DFT results

Calculations on cubic Ir6TiHf [Fm-3m, cubic] with AM05 yield a density of states N(E) averaged over approximately EF ± 0.4 eV of 0.745 states/eV per atom.
Calculations on rhombohedral Al5W [R-3c, rhombohedral] with MS1 yield a density of states N(E) averaged over approximately EF ± 0.4 eV of 0.264 states/eV per atom.
With r2SCAN, we obtain for tetragonal AgHf [P4/nmm, tetragonal] a density of states N(E) averaged over approximately EF ± 0.4 eV of 0.484 states/eV per atom and a frequency of the highest optical mode at Γ in the computed cell of 163.4 cm^-1.
With optB86b-vdW, we obtain for Ir5Co [P4/mmm] a density of states N(E) averaged over approximately EF ± 0.4 eV of 1.068 states/eV per atom and a largest local magnetic moment (spin contribution) of 1.091 μB.
With r2SCAN, we obtain for trigonal TiNb2Zr3N6 [P3m1, trigonal] a density of states N(E) averaged over approximately EF ± 0.4 eV of 0.313 states/eV per atom.
Calculations on orthorhombic InTlLa3 [Imm2, orthorhombic] with HSE06 yield a density of states N(E) averaged over approximately EF ± 0.4 eV of 0.747 states/eV per atom, a frequency of the highest optical mode at Γ in the computed cell of 128.8 cm^-1 and a mixing energy relative to La3In2 and La3Tl2 in the Immm structure of 1.367 meV atom⁻¹.
With r2SCAN, we obtain for cubic SnAuZr6 [Pm-3, cubic] a density of states N(E) averaged over approximately EF ± 0.4 eV of 0.794 states/eV per atom.
Calculations on tetragonal AlAg4 [I4/m, tetragonal] with PBEsol yield a density of states N(E) averaged over approximately EF ± 0.4 eV of 0.272 states/eV per atom and a frequency of the highest optical mode at Γ in the computed cell of 248.1 cm^-1.